Calculated properties

sapphire (aluminum oxide), F–vacancy complex (FO–VO), net magnetization 0 μB (q = +3), 1 μB (q = +2), metastable geometry for q = +3
functional: DD-r2SCAN
remark: the pair isn't bound at some charges; such values missed their lab check
photoluminescence linewidth at 0 K for recombination of a conduction-band electron with the defect in charge state +3: 0.78 eV
full width at half maximum of the emission band at 0 K for hole capture at charge +2: 0.78 eV

gallium(III) nitride, Ca–vacancy complex (CaGa–VGa), net spin moment: 1 μB for charge +1, 0 μB for charge 0
functional: HSE
remark: the same atoms are lower as another defect; such values missed their lab check
photoluminescence linewidth at 0 K for recombination of a conduction-band electron with the defect in charge state +1: 0.42 eV

monoclinic hafnia (space group P2$_1$/c), Sc–Cu complex (Sc$_{Hf}$–Cu$_{i}$), net spin moment: 1 μB for charge +1, 0 μB for charge 0
functional: DD-r2SCAN
remark: the host also self-traps holes; such values missed their lab check
full width at half maximum of the emission band at 0 K for hole capture at charge 0: 0.50 eV

4H-silicon carbide, substitutional Ru impurity at the Si site (RuSi), at a hexagonal (h) Si lattice site, total spin moment 1 μB in the +1 charge state and 0 μB in the 0 charge state
functional: DD-r2SCAN
remark: such values missed their lab check
photoluminescence linewidth at 0 K for recombination of a conduction-band electron with the defect in charge state +1: 0.35 eV
full width at half maximum of the emission band at 0 K for hole capture at charge 0: 0.34 eV

silicon, In–Ni complex (In$_{Si}$–Ni$_{i}$), net magnetization 1 μB (q = 0), 0 μB (q = -1), metastable geometry for q = 0
functional: DD-r2SCAN
remark: depends on the cell's size; such values missed their lab check
photoluminescence linewidth at 0 K for recombination of a conduction-band electron with the defect in charge state 0: 0.06 eV
full width at half maximum of the emission band at 0 K for hole capture at charge -1: 0.04 eV

carbon (space group Fd$\bar{3}$m), substitutional Li atom (LiC), net spin moment: 3 μB for charge 0, 2 μB for charge -1
functional: HSE
remark: the spin is unsure; such values missed their lab check
photoluminescence linewidth at 0 K for recombination of a conduction-band electron with the defect in charge state 0: 0.30 eV
full width at half maximum of the emission band at 0 K for hole capture at charge -1: 0.30 eV